First-principles data

Calculations on Ta substituting for one Al atom at a depth of 1.1 Å in Al-terminated Al3Ti(110) with r2SCAN+rVV10 on rescaled rev-vdW-DF2 geometries (remark: the same calculation in rev-vdW-DF2 missed its lab check on pure metals) yield a substitutional formation energy E_form (Ta supplied by solid tantalum, Al removed to solid aluminum) of 0.65 eV and a segregation energy E_seg with respect to the same type of site at a depth of 4.0 Å (negative if this site is favoured) of 0.03 eV.
Calculations on the reaction Ni(tmeda)Cl2* + H* → Ni(tmeda)Cl* + HCl* on Ni/Si-terminated NiSi(111) (tmeda: tetramethylethylenediamine) with rev-vdW-DF2 (remark: this method puts whole depositions too far uphill) yield a ΔE_rxn (species adsorbed separately) of -0.24 eV.
Calculations on an extra lanthanum atom in H-free silicon oxycarbide glass containing 9% C (q = 0, average of the lowest-energy sites of the cells) with DD-PBE0 on r2SCAN geometries (remark: not checked against measurements; the glass is a bond-switching model) yield a solution energy relative to a free La atom of -4.36 eV.
Calculations on LaMg2Pd (Cmcm) (r2SCAN cell and atomic positions, with b > c > a) with PBEsol yield a (ρ₀λ)_a, constant mean free path of 13.8 ×10⁻¹⁶ Ω m², a product of bulk resistivity and electron mean free path for current along b, with constant mean free path of 37.1 ×10⁻¹⁶ Ω m², a c-axis ρ₀λ figure of merit in the constant-mean-free-path approximation of 20.7 ×10⁻¹⁶ Ω m² and a resistivity-mean free path product ρλ in the constant-λ approximation (from the orientationally averaged conductivity) of 20.3 ×10⁻¹⁶ Ω m².
With ωB97M-V//ωB97X-D3(BJ), we obtain for the gas-phase dissociation CH2FCF3⁺ → CF3⁺ + CH2F (parent molecule: 1,1,1,2-tetrafluoroethane) (remark: not checked against measurements) a dissociation energy D_0 of 1.19 eV.
With r2SCAN+rVV10, we obtain for W(CO)6 on Si0.5Ge0.5(100) where every dimer has OH on its Si atom and H on its Ge atom, these alternating sides along the row (undissociated, 0.82 molecules/nm²) (remark: one random arrangement of the alloy) a surface deformation energy of 0.04 eV, an adsorbate deformation energy of 0.01 eV, an interaction energy (E_int) of the distorted fragments, adsorbate and surface of -0.68 eV and an Ec^nl contribution to E_ads of -0.41 eV.
With r2SCAN on HSE06 geometries, we obtain for Ni_Si in 4H-silicon carbide (P63mc) (4H polytype, charge +1, spin 1/2, on the hexagonal site of Si, about Cs symmetry, nucleus: C with 3 Si at 1.90 to 1.91 Å and 1 Ni at 1.93 Å, 1.93 Å from the atom with the most spin) (remark: in a test radical the isotropic part was over 25% off the all-electron value) an isotropic ¹³C hyperfine coupling constant of 0.73 MHz and a dipolar ¹³C hyperfine coupling constant T (A∥ = a_iso + 2T) of -3.27 MHz.
Calculations on the gas-phase dissociative electron attachment e⁻ + ZnCl(OEt) → ZnCl⁻ + OEt with PBE0-D3(BJ)//ωB97X-D3(BJ) (remark: not checked against measurements; a structure keeps a stray imaginary mode) yield a 0 K thermochemical threshold energy of 1.22 eV.
With transition-state theory on r2SCAN+rVV10, we obtain for the reaction SiH4(g) → SiH3* + H* (dissociative adsorption) at the two atoms of one dimer (bare As and bare As) on clean (001) surface of GaAs in the β2(2×4) structure (top dimer, 2.55 nm² surface cell) (remark: this method missed its lab check on barriers; a lower path may exist) a log rate (base 10, s⁻¹ per free site) with the gas at 1 Torr as the initial state, at 400 °C of -9.8, a log rate (base 10, s⁻¹ per free site) with the gas at 1 Torr as the initial state, at 550 °C of -7.3, a log rate (base 10, s⁻¹ per free site) with the gas at 1 Torr as the initial state, at 700 °C of -5.6, a log10 of the rate constant in s⁻¹ from the adsorbed state at 400 °C of -3.0, a log10 of the rate constant in s⁻¹ from the adsorbed state at 550 °C of -0.2 and a log10 of the rate constant in s⁻¹ from the adsorbed state at 700 °C of 1.7.
Calculations on an O atom (bonded to 2 In and 1 Ga; 2.35 Å from the defect) at an O vacancy (charge 0; the missing O was bonded to 1 In, 1 Ga and 2 Zn; nearest metals In at 1.6 Å, Zn at 1.8 Å, Ga at 2.3 Å, Zn at 2.8 Å and Ga at 3.4 Å) in amorphous InGaZnO4 (cooled at 270 K/ps) with r2SCAN (remark: such values missed their lab check; a learned potential made the glass) yield an oxygen-17 quadrupolar coupling C_Q of 6.57 MHz and a ηQ of 0.71.
With HSE06, we obtain for interstitial H in monoclinic ZrO2 (P21/c) (in its lowest form at each charge) (remark: not checked against measurements) a relaxation volume ΔV_rel of the +1 charge state, Fermi energy at the valence band edge of 0.9 Å³, a relaxation volume in charge state +1 with the Fermi level at the conduction band minimum of 0.3 Å³, a linear strain dependence of the formation energy under in-plane biaxial tension on (001), defect charge +1, Fermi level pinned at the valence band edge of -24 meV/% and a dE^f/dε under [100] uniaxial tension, charge state +1, EF = EV of 21 meV/%.
Calculations on a C atom (in C5H5Ru; bonded to H, 2 C and Ru; one of 5 alike) of the adsorbed product of the step O-H* + RuCp2 → O-Ru(C5H5)* + CpH on α-cristobalite SiO2(101) surface with 4.9 single silanol groups per nm² (surface coverage 0.61 nm⁻²) with PBEsol ΔSCF on r2SCAN+rVV10 geometries (remark: not checked against measurements; the product may have lower forms) yield a core-level C 1s binding-energy shift (relative to C bonded to H, 2 C and Ru in gaseous RuCp2) of 0.48 eV.
With r2SCAN, we obtain for a Zn atom (bonded to 4 O; 3.44 Å from the defect) at an O vacancy holding one H (charge -1; as H on metal; the missing O was bonded to 2 In and 2 Zn; nearest metals In at 1.6 Å, In at 1.9 Å, In at 2.5 Å, Zn at 2.5 Å and Zn at 2.8 Å) in amorphous In-Ga-Zn oxide (In:Ga:Zn = 5:1:6) (remark: not checked against measurements; a learned potential made the glass; it may ionize in a larger cell; metals trap two of the electrons, and in HSE06 such forms are almost never as stable as charge +1; includes a lasting rearrangement of the glass; without the cell's charged background, about 0.2 eV higher per unit of positive charge; with the core hole its sign may differ) an initial-state Zn 1s binding energy relative to the average for zinc in the defect-free film of 0.03 eV and an initial-state zinc 1s core-electron binding energy minus that of the same atom without the defect of -0.02 eV.
With ωB97M-V//ωB97X-D3(BJ), we obtain for the gas-phase ion-pair formation e⁻ + guan → (CH3)2CHNC(N(CH3)2)NC(CH3)2⁺ + H⁻ + e⁻ (parent molecule: the neutral radical of the N,N'-diisopropyl-2-dimethylamidoguanidinato ligand) (remark: not checked against measurements) a 0 K thermochemical threshold energy of 7.55 eV.
Calculations on the aqueous cleavage of the Si-Si bond of Si(SiH3)(NH2)(OH)-SiH3 (a cluster model of silicon with nitrogen) by OH⁻ (3 further explicit waters, etchant at 1 mol/L, associative path) with ωB97M-V/SMD//B3LYP-D4 (remark: this method missed its lab check) yield a product complex (PC) electronic energy relative to infinitely separated reactants of -172.0 kJ/mol.
With RPBE//r2SCAN+rVV10, we obtain for the etch reaction LaF3(s) + DME(g) → LaF3(DME)(g) (DME = 1,2-dimethoxyethane) of bulk LaF3 crystal (P-3c1) (remark: only r2SCAN+rVV10 has a lab check's verdict) an overall ΔE per removed atom of 1.51 eV.
With LAK + Boltzmann transport with a constant mean free path, we obtain for RbCu4Se3 (P4/mmm) (r2SCAN-optimized geometry) (remark: not checked against measurements) an orbital contribution to the transverse MR ratio (3-axis avg., B·λ = 100 T·nm) of 0.75 %, an orbital contribution to the transverse MR ratio (3-axis avg., B·λ = 1000 T·nm) of 32 %, a relative resistivity change from orbital motion in a longitudinal magnetic field, averaged over three axes at Bℓ = 100 T nm of 0.22 % and a relative resistivity change from orbital motion in a longitudinal magnetic field, averaged over three axes at Bℓ = 1000 T nm of 3.0 %.
Calculations on layered hexagonal (held flat) AlN with Hf on 18.8% of the cation sites and compensating vacancies on 6.25% of the cation sites (stress-free, one quasi-random Al36Hf9N48 cell) with r2SCAN+rVV10 yield an effective coordination number (ECN) of Al of 4.4, a d_mean(Al), bond length of 1.949 Å, an effective coordination number (ECN) of Hf of 4.8, a d_mean(Hf), bond length of 2.079 Å, an effective coordination number (ECN) of N of 4.2 and a d_mean(N), bond length of 1.973 Å.
Calculations on H elimination from adsorbed cyclo[CH(SiH)CHCHCHCH] to adsorbed cyclo[CH(Si)CHCHCHCH] plus adsorbed H on the Si-terminated NiSi2(111) surface with rev-vdW-DF2 (remark: not checked against measurements) yield a ΔE_rxn (species adsorbed separately) of 0.13 eV.
With scalar-relativistic MP2, we obtain for the isolated neutral Mg–Os diatomic system (lowest-energy state found, with respect to the isolated atoms) (remark: not checked against measurements; lacks spin-orbit coupling, which matters here; less sure, as one determinant describes the pair poorly) a V(r = 0.9 Å) of 171.5 eV.
With transition-state theory on r2SCAN+rVV10, we obtain for the reaction Mo(NtBu)2(NMe2)2 → Mo(NtBu)2(NMe2)* + NMe2* (Mo(NtBu)2(NMe2)2 = bis(tert-butylimido)bis(dimethylamido)molybdenum) at a full inhibitor layer of butanal (bound by butanal → C4H7O* + ½ H2; 4.0 per nm²), less one molecule per cell, on bare W(110) surface (A = 1.48 nm², P = 10 Pa) (remark: not checked against measurements; the inhibitors move aside, over an unknown barrier; with estimated vibrations) an Arrhenius parameter Ea for the rate constant from the adsorbed state at 250 °C of 1.72 eV, a log10 of the frequency factor for reaction of the adsorbed molecule in s⁻¹ at 250 °C of 9.3, a decadic logarithm of the rate coefficient in s⁻¹ for reaction out of the adsorbed state at 250 °C of -7.3, a log10 of the rate constant of the reverse reaction in s⁻¹ at 250 °C of -0.6 and a log10 of the forward turnover frequency in s⁻¹ at 250 °C, neglecting the reverse reaction of -13.4.
Calculations on substitutional Zn on the Ta site in amorphous Ta2N (arithmetic mean over sites) with r2SCAN (remark: a learned potential made the glass) yield a Bader partial charge of zinc of 0.23 e, an atomic volume of Zn from Bader analysis of 12.8 Å³, an on-site magnetic moment of Zn of 0.0 μB and a dNN of Zn of 2.12 Å.
Calculations on the gas-phase reaction RhCp(C2H4)2 + NH3 → Rh(NH2)(C2H4)2 + CpH with CCSD(T)//PBE0-D3(BJ) (remark: not checked against measurements) yield a ΔrH(298 K) of 215.4 kJ/mol.
With PW6B95-D3(BJ)//ωB97X-D3(BJ) (ωB97X-V for some structures), we obtain for the post-reactive complex for MoOF4 + Al(CH3)2Cl → MoOClF3 + Al(CH3)2F (ligand exchange, gas phase) (spin singlet) (remark: not checked against measurements) an enthalpy relative to the separated reactants at 298 K of -120.1 kJ/mol.
Calculations on CrB-type NbB (Cmcm) (r2SCAN structure, axes c < a < b) with HSE06 yield a (ρ₀λ)_a, constant mean free path of 19.5 ×10⁻¹⁶ Ω m², a product of bulk resistivity and electron mean free path for current along b, with constant mean free path of 13.2 ×10⁻¹⁶ Ω m², a c-axis ρ₀λ figure of merit in the constant-mean-free-path approximation of 12.8 ×10⁻¹⁶ Ω m² and a resistivity-mean free path product ρλ in the constant-λ approximation (from the orientationally averaged conductivity) of 14.6 ×10⁻¹⁶ Ω m².
With r2SCAN-D4//ωB97X-D3(BJ), we obtain for gaseous AlMe2 (name: dimethylaluminium) (remark: not checked against measurements) a vertical ionization energy of 7.09 eV, a vertical electron affinity of 0.44 eV, an adiabatic electron affinity (AEA) of 0.72 eV and a vertical detachment energy of the anion of 0.94 eV.
Calculations on the gas-phase dissociative ionization e⁻ + SiI(OMe) → SiI⁺ + OCH3 + 2 e⁻ with PBE0-D3(BJ)//ωB97X-D3(BJ) (remark: not checked against measurements) yield a 0 K thermochemical threshold energy of 11.76 eV.
Calculations on AlMe3 adsorbed on TiN(111), with a full layer of O in the places of the next N (undissociated, 1.08 molecules/nm²) with r2SCAN+rVV10 (remark: an idealized termination; at best metastable, as a reacted form is lower in r2SCAN+rVV10; a bond of the surface opens) yield a net Bader charge of the adsorbate of 0.34 e and a change in work function on adsorption (ΔΦ) of -1.15 eV.
Calculations on the aqueous equilibrium [Ni(H2O)6]²⁺ + C7H6N2 ⇌ [Ni(C7H6N2)(H2O)5]²⁺ + H2O (ligand, in any protonation state: benzimidazole) with r2SCAN-D4/SMD//B3LYP-D4 with no outer waters (remark: the same calculation in ωB97M-V/SMD missed its lab check; the method's mean absolute error on like measurements is 8.8 log units) yield a log stability constant (log₁₀ K) at 25 °C of 3.9.
With transition-state theory on PBE0-D3(BJ), we obtain for the gas-phase reaction Ti(iPr)(NMe2)3 → TiH(NMe2)3 + propene (remark: not checked against measurements) a decadic logarithm of k∞ in s⁻¹ at a temperature of 200 °C of -4.0, a decadic logarithm of k∞ in s⁻¹ at a temperature of 300 °C of -1.0 and a decadic logarithm of k∞ in s⁻¹ at a temperature of 400 °C of 1.0.
Calculations on Pca2_1 HfO2:(Y,Sc) with 6.25% Y and 6.25% Sc on the cation sublattice and 3.12% charge-compensating V_O on the O sublattice (at zero stress, one Hf28Y2Sc2O62 SQS realization, spatially uniform switching, roles of polar and spacer layers exchanged) with HSE06 on r2SCAN+rVV10 geometries yield a calculated VBM–CBM gap (at the transition state) of 5.76 eV.
With RPBE-D3//r2SCAN+rVV10, we obtain for acetic acid adsorbed on bare α-Al2O3(0001) (coverage 0.73 per nm², reacted: split into C2H3O2 (on Al) and H (on O), 1 O-H bond opened) (remark: other products may be lower) a reactive adsorption energy relative to the gas-phase molecule (negative = exothermic) of -2.16 eV.